{"compound": "CrCuAl2 intermetallic", "space_group": "P4/mmm", "system": "neutral Cr monovacancy, 32-atom supercell, referenced to the pure elements", "method": "optB88-vdW", "remark": "doubtful: it includes the strain energy of another functional's geometry", "defect formation energy [eV]": -0.20}
{"compound": "Ag12In3Sn intermetallic", "space_group": "Fmmm", "system": "neutral Ag monovacancy (next to 8 Ag and 4 In), 32-atom supercell, referenced to the pure elements", "method": "PET-OMat-S (machine-learned potential)", "defect formation energy [eV]": 0.41}
{"compound": "Ca6Zn5Sn", "space_group": "Immm", "system": "neutral Zn vacancy (site 2 of 3), 24-atom cell, from the pure elements", "method": "r2SCAN meta-GGA", "defect formation energy [eV]": 0.65}
{"compound": "Hf3Nb4C2N5", "space_group": "Cm", "system": "neutral N monovacancy (site 3 of 5), 42-atom supercell, referenced to the pure elements", "method": "PET-MAD-S 1.6 (machine-learned potential)", "defect formation energy [eV]": 3.04}